DFT results

Ca4TeSF4 (No. 65)
functional: rSCAN
remark: doubtful: it includes the strain energy of another functional's geometry
enthalpy of formation: -3.32 eV per atom

SmRh2Ge2 (I4/mmm), (100) surface, 4.1 Å film
functional: HISS
remark: doubtful: it includes the strain energy of another functional's geometry
specific surface energy: 1.50 J/m2

LaPt2PdSi2 (11-20) surface (No. 164), 10.5 Å film
functional: r2SCAN+SOC
specific surface energy: 1.48 J/m2

ZrSn2S6 (No. 162), 2D sheet, 2 layers
functional: HISS+SOC
ionization energy: 7.88 eV

Y2TaBiO8 (I-4m2)
functional: r2SCAN+rVV10
remark: doubtful: it includes the strain energy of another functional's geometry
enthalpy of mixing ΔH_mix from the I41/amd end members YBiO4 and YTaO4: 9.377 meV per atom

hexagonal GST-147 (No. 164), Sb-site Rh (Rh_Sb) (site 1 of 2), 1 in 12
functional: r2SCAN+rVV10
calculated maximum gap around the Fermi energy: 0.236 eV
calculated occupied-unoccupied gap: 0.236 eV
measured: GeSb4Te7 (amorphous): optical gap = 0.5 eV (film, optical transmission)

copper(I) tetracyanoborate (CuBC4N4) (No. 215), Cu-site In (In_Cu), 1 in 4
functional: DFT-PBEsol
substitution energy E_sub: 4.53 eV

LaAuOS (No. 67)
functional: r2SCAN+rVV10
calculated maximum gap around the Fermi energy: 1.189 eV
calculated occupied-unoccupied gap: 1.189 eV

CaHg2 (No. 191), neutral Hg vacancy defect (Vac_Hg), 36-atom cell
functional: DFT-HSE06
DOS near EF (about ±0.4 eV): 0.431 states/eV per atom

ZrInSn (No. 63), neutral In vacancy defect (Vac_In), 36-atom cell
functional: r2SCAN+SOC
DOS near EF (about ±0.4 eV): 0.460 states/eV per atom

MgTaIrZn (110) surface (No. 216), 4.4 Å film
functional: GAM
remark: doubtful: it includes the strain energy of another functional's geometry
specific surface energy: 1.98 J/m2

RuCuO4 (No. 30), Ru-site Fe (Fe_Ru), 1 in 4
functional: DFT-PBEsol
remark: doubtful
substitution energy E_sub: 0.02 eV

Hf3Ir2RhAl3 (P-62m), (10-10) surface, 18.6 Å film
functional: MS-PBEl
DOS near EF (about ±0.2 eV): 0.607 states/eV per atom

PtPd8 (I4/mmm), neutral Pd vacancy (next to 10 Pd and 2 Pt), 27-atom cell
functional: DFT-r2SCAN
average outward relaxation of the first-neighbor shell around the defect: -0.047 Å
maximum atomic displacement in the host lattice: 0.071 Å

CdHg4SSe4 (Imm2), (010) surface, 6.5 Å film
functional: DFT (LDA)
EA: 4.47 eV

InSbS3 (No. 8)
functional: PET-OMat-S+D3(BJ) (machine-learned potential)
atomic volume: 23.1 Å³ per atom